Calculated properties

- amorphous form of InGaZnO4, Ga atom (bonded to 4 O; to 5 O without the defect; 2.26 Å from the defect) at an O vacancy (charge +2; the missing O was bonded to 2 Ga and 1 Zn; nearest metals Zn at 1.6 Å, Ga at 2.3 Å, Ga at 2.3 Å, Ga at 2.6 Å and Ga at 3.2 Å): DFT-r2SCAN (remark: such values missed their lab check; a learned potential made the glass) ⁷¹Ga quadrupole coupling C_Q (eQV_zz/h) 24.5 MHz, EFG asymmetry parameter η 0.79